Calculations on Hf(OtBu)4 adsorbed on Si0.5Ge0.5(100)-(2×1), with one H on each dimer atom (coverage 0.41 per nm², intact) with RPBE-D3//r2SCAN+rVV10 (remark: not checked against measurements; one random arrangement of the alloy) yield an adsorption energy, defined as E(adsorbate/surface) − E(surface) − E(free adsorbate) of -0.69 eV.
Calculations on CO2 adsorbed on Si(100)-(2×1) with one NH2 and one H per dimer, all NH2 on the same side of the row (coverage 0.85 per nm², intact) with rev-vdW-DF2//r2SCAN+rVV10 (remark: not checked against measurements; at best metastable, as a reacted form is lower in r2SCAN+rVV10) yield an adsorption energy, defined as E(adsorbate/surface) − E(surface) − E(free adsorbate) of -0.22 eV.
Calculations on tmeda adsorbed on Co/Si-terminated CoSi2(110) (tmeda: tetramethylethylenediamine) with optB88-vdW//rev-vdW-DF2 (remark: the same calculation in rev-vdW-DF2 missed its lab check) yield an energy of adsorption (negative = exothermic) of -1.61 eV and a formation energy relative to CH4(g), NH3(g) and H2(g) of 4.10 eV.
With ωB97M-V//r2SCAN+rVV10, we obtain for acetylacetone (enol) adsorbed on bare zinc-blende ZnS(110) (coverage 0.82 per nm², intact) (remark: the same calculation in r2SCAN+rVV10 missed its lab check) an adsorption energy, defined as E(adsorbate/surface) − E(surface) − E(free adsorbate) of -1.14 eV.
With rev-vdW-DF2, we obtain for PF3(ads) on Rh(100) (remark: this method missed its lab check) an energy of adsorption (negative = exothermic) of -1.85 eV and a formation energy relative to HF(g), PH3(g) and H2(g) of -3.25 eV.
Calculations on HI adsorbed on Mo(110) precovered with 1.7 C6H6 per nm² (1.75 nm² cell) with optB88-vdW//rev-vdW-DF2 (remark: the same calculation in rev-vdW-DF2 missed its lab check on clean surfaces) yield an energy of adsorption (negative = exothermic) of -0.90 eV.
With rev-vdW-DF2, we obtain for Al(acac)(CH3)2 adsorbed on Al/Cu-terminated η2-CuAl(001) (axes b < c < a) (acac: acetylacetonate) (remark: this method missed its lab check) an energy of adsorption (negative = exothermic) of -2.21 eV and an energy of formation from Al(s), CH4(g), H2O(g) and H2(g) of 2.46 eV.
Calculations on HNMe2 adsorbed on chlorinated α-Al2O3(0001), with 5.1 terminal Cl and 5.1 bridging OH per nm² (coverage 0.73 per nm², intact) with ωB97M-V//r2SCAN+rVV10 (remark: not checked against measurements; distant slab atoms move, so it may depend on the cell's size; at best metastable, as a reacted form is lower in r2SCAN+rVV10) yield an adsorption energy, defined as E(adsorbate/surface) − E(surface) − E(free adsorbate) of -1.12 eV.
Calculations on ZrCp(NMe2)3 adsorbed on a free monolayer of WSe2 (coverage 0.66 per nm², intact) with HSE06-D3//r2SCAN+rVV10 (remark: not checked against measurements) yield an adsorption energy, defined as E(adsorbate/surface) − E(surface) − E(free adsorbate) of -1.17 eV.
Calculations on ZnEt2 adsorbed on fluorinated wurtzite ZnO(0001), with 5.6 bridging F per nm² (coverage 0.92 per nm², intact) with rev-vdW-DF2//r2SCAN+rVV10 (remark: not checked against measurements; the slab has an unscreened polarization field; a bond of the surface opens) yield an adsorption energy, defined as E(adsorbate/surface) − E(surface) − E(free adsorbate) of -1.18 eV.
Calculations on O3 on the fully C–H terminated 4H-SiC(000-1) surface (coverage 1.02 per nm², intact) with HSE06-D3//r2SCAN+rVV10 (remark: not checked against measurements; the program warned about an electronic state; the gap nearly closes, so it's sensitive to the cell and method) yield an adsorption energy, defined as E(adsorbate/surface) − E(surface) − E(free adsorbate) of -0.22 eV.
Calculations on Hf(NMe2)4 adsorbed on bare amorphous HfO2 (coverage 0.84 per nm², intact) with rev-vdW-DF2//r2SCAN+rVV10 (remark: not checked against measurements; one small patch, and a learned potential made the glass) yield an adsorption energy, defined as E(adsorbate/surface) − E(surface) − E(free adsorbate) of -3.23 eV.
Calculations on Al(CH3CH(CH2)CH3)2(acac) adsorbed on Al-terminated NiAl(100) (acac: acetylacetonate) with optB88-vdW//rev-vdW-DF2 (remark: the same calculation in rev-vdW-DF2 missed its lab check) yield an energy of adsorption (negative = exothermic) of -3.62 eV and an energy of formation from Al(s), CH4(g), H2O(g) and H2(g) of 4.51 eV.
With optB88-vdW//rev-vdW-DF2, we obtain for CO2 adsorbed on the mixed aluminum/cobalt-terminated (110) face of CoAl already covered with 6.6 CO species per square nanometer (0.91 nm² cell) (remark: the same calculation in rev-vdW-DF2 missed its lab check on clean surfaces; the layer rearranges into a higher form than its reference, and a lower one may exist) an energy of adsorption (negative = exothermic) of -0.69 eV and a change in adsorbate binding energy from the clean surface (positive = weakened, negative = strengthened) of 0.22 eV.
With HSE06-D3//r2SCAN+rVV10, we obtain for GeH4 adsorbed at the bare (110) facet of InP (coverage 0.68 per nm², intact) (remark: the same calculation in r2SCAN+rVV10 missed its lab check) an adsorption energy, defined as E(adsorbate/surface) − E(surface) − E(free adsorbate) of -0.47 eV.
With RPBE//rev-vdW-DF2, we obtain for Si2Cl6 adsorbed on Co/Si-terminated CoSi(100) precovered with 0.6 iPr-dad per nm² (1.56 nm² cell, iPr-dad: 1,4-diisopropyl-1,4-diazabutadiene) (remark: the same calculation in rev-vdW-DF2 missed its lab check on clean surfaces; an adsorbed state may be short-lived) an energy of adsorption (negative = exothermic) of 0.41 eV.